Computed values

chalcopyrite AgInTe2(110)/chalcopyrite AgGaTe2(110) stack
functional: r²SCAN+rVV10
remark: not checked against measurements
valence offset (film less substrate): -0.01 eV
conduction offset (film less substrate): -0.24 eV

Ni(111) on NbSi2(11−21) (C40 structure)
functional: r²SCAN+rVV10
remark: this method failed its lab check
work of separation: 4.30 J/m²
work of adhesion (at most twice the metal's surface energy): 4.30 J/m²
contact angle: 42 degrees

KTaO3/NaSbO3 heterostructure on a (001) Ba0.5Pb0.5Ti0.25Ge0.75O3 substrate
functional: a dielectric-dependent hybrid + spin-orbit coupling
hole barrier from the first layer into the second: 0.534 eV
theoretical first layer's gap: 3.858 eV
theoretical second layer's gap: 3.362 eV

MAX-phase Ti2GaN(0001) on a tetragonal BaSrTi2O6(100) [perovskite (110)] substrate
functional: r²SCAN+rVV10 with HSE06 band edges
remark: this method failed a lab check: a barrier's change between two metals on one substrate
electron barrier: 0.03 eV
hole barrier: 3.27 eV

1L-GaSe/1L-GaS
functional: r²SCAN+rVV10
binding energy: 12.26 meV/Å²
spacing: 3.538 Å
interface dipole: 0.023 eV

wurtz-stannite Cu2HgSiSe4(110)/tetragonal ZrO2(101) interface
functional: r²SCAN+rVV10
work of separation: 0.37 J/m²
shortest distance across: 1.99 Å
interface dipole: 0.03 eV

Ti2AlN on BeTe(110)
functional: r2SCAN
interface energy: -0.09 J/m²

amorphous Ti1O1.22N0.52 on 4H-SiC
functional: dielectric-dependent PBE0
remark: a learned potential made the glass
theoretical insulator gap: 3.085 eV

a-Al2O3–crystalline Mo3VC4 interface
functional: r2SCAN
remark: a learned potential made the glass
work function of the parted electrode: 4.224 eV
unrelaxed work of separation: 0.841 J/m²

cubic Rb2S(111)/tetragonal Ba2ZnN2(110) interface
functional: r²SCAN+rVV10
work of separation: 0.28 J/m²
shortest distance across: 3.09 Å
interface dipole: -1.13 eV

monolayer Bi2Se3 on Ru(11-20)
functional: r²SCAN+rVV10
remark: the sheet didn't stay whole
unrelaxed work of separation: 4.838 J/m²
spacing: 1.383 Å
work function of the contact: 4.475 eV
change of vacuum level on adding the sheet: 0.588 eV

PdS2 on CdI2
functional: HSE06 with r²SCAN's spin-orbit shift
theoretical lower sheet's gap: 3.116 eV
theoretical upper sheet's gap: 2.214 eV

ZrCu5 on H-terminated diamond(111)
functional: r²SCAN with HSE06 band edges
remark: this method failed its lab check
electron barrier: 4.35 eV
hole barrier: 0.95 eV

cubic TiN(100)/cubic YP(100) interface
functional: r²SCAN+rVV10
work of separation: 0.92 J/m²
shortest distance across: 2.85 Å
contact potential: -1.19 eV

amorphous SiO2/largely crystalline HfO2 with an oxide layer of 75% Nb and 25% Li
functional: r2SCAN
remark: a learned potential made the glass
threshold shift: -0.380 V
added thickness: 2.716 Å
energy per cation from its crystalline oxide: -0.160 eV

cubic BP(110)/half-Heusler YNiSb(110) interface
functional: r²SCAN+rVV10
work of separation: 2.08 J/m²
shortest distance across: 2.16 Å
interface dipole: 1.84 eV

fcc Pt(111) on a rhombohedral ZnPdF6(01-12) substrate
functional: r²SCAN+rVV10 with HSE06 band edges
remark: this method failed a lab check: a barrier's change between two metals on one substrate
electron barrier: 0.65 eV
hole barrier: 3.25 eV

largely disordered Al on amorphous HfO2 with 4.5 O/nm² between them
functional: r2SCAN
remark: a learned potential made the glass; this method failed its lab check
effective work function: 3.543 eV

hexagonal WS2(0001)/TiO2(101) [P42/mnm] interface
functional: r²SCAN+rVV10
work of separation: 0.37 J/m²
shortest distance across: 3.00 Å
interface dipole: -0.22 eV

Zr3Cu4Si2/InAlP2(110) interface
functional: r²SCAN with HSE06 band edges
remark: this method failed its lab check
electron barrier: 1.01 eV
hole barrier: 1.22 eV

a-ZrO2–La3Fe interface
functional: r2SCAN
remark: a learned potential made the glass; this method failed a lab check: effective work function on HfO₂
effective work function: 3.565 eV

antifluorite Mg2Si(111)/orthorhombic Ag3PS4(010) interface
functional: r²SCAN+rVV10
work of separation: 0.82 J/m²
shortest distance across: 2.46 Å
interface dipole: -1.46 eV

cubic TaN(100)/stannite Cu2CdGeTe4(001) interface
functional: r²SCAN+rVV10
shortest distance across: 2.02 Å
interface dipole: -1.39 eV

Pm-3m Ca3PN(110) on Fd-3m Si(110)
functional: r²SCAN+rVV10 with HSE06 band edges
valence offset (film less substrate): 0.08 eV
conduction offset (film less substrate): 0.58 eV